DFT results

1. AlPt2Hf2Sb (Fdd2, orthorhombic), neutral V_Hf, 24-atom simulation cell: DFT-HSE06 theoretical widest gap near the Fermi level 0.909 eV, theoretical gap between filled and empty levels 0.000 eV